At the HSE06 on r²SCAN geometries level, an O atom (bonded to 1 In, 1 Ga and 1 Zn; 3.49 Å from the defect) at an O vacancy holding one H (charge +1; as H on metal; the missing O was bonded to 1 Ga and 2 Zn; nearest metals Zn at 1.8 Å, Zn at 2.6 Å, Ga at 3.5 Å, Zn at 3.6 Å and Zn at 3.6 Å) in InGaZnO$_4$ in the amorphous state (remark: such values missed their lab check; a learned potential made the glass; includes a lasting rearrangement of the glass) shows a ¹⁷O QCC (C_Q) of 5.28 MHz.

According to HSE06 on r²SCAN geometries, an O atom (bonded to 1 In and 3 Zn; 2.75 Å from the defect) at an O vacancy holding two H (charge 0; as two H on metals; the missing O was bonded to 4 Zn; nearest metals Zn at 1.9 Å, Zn at 2.0 Å, Zn at 2.1 Å, Zn at 2.1 Å and Zn at 3.7 Å) in amorphous indium gallium zinc oxide with an atomic ratio of In:Ga:Zn = 1:1:4 (remark: such values missed their lab check; a learned potential made the glass; includes a lasting rearrangement of the glass) has a ¹⁷O QCC (C_Q) of 2.33 MHz.